Simulation summary

Task: estimate the rev-vdW-DF2 result for the band of the bend of OH bonded to Si (the highest in wavenumber of 3 such; one mode per cell) at the reacting site before the step O-H* + Si(nPr)(OMe)3 → O-Si(OMe)3* + C3H8 on OH-terminated amorphous SiO<sub>2</sub> (4.1 OH nm⁻²) (cell area 1.5 nm²) (remark: not checked against measurements; one small patch, and a learned potential made the glass).
Answer: IR intensity per cell with the field normal to the surface 22 km/mol